Calculations on C14H11GdN2O11 (No. 2) with HSE06 hybrid DFT yield a computed minimum direct band gap of 3.80 eV. Calculations on YHS (No. 187) with r2SCAN meta-GGA yield a ΔE(VB1–VB2) of 1.27 eV. Calculations on LaY6Sc (No. 123) with r2SCAN meta-GGA yield a 3d orbital population per Sc atom (occupied states) of 1.6 and a centroid of the occupied Sc 3d PDOS (EF = 0) of -0.74 eV. With r2SCAN meta-GGA, we obtain for AgNpZrS4 (Imma) a Fermi-level density of states g(EF) in the presence of SOC of 0.17 per eV per atom.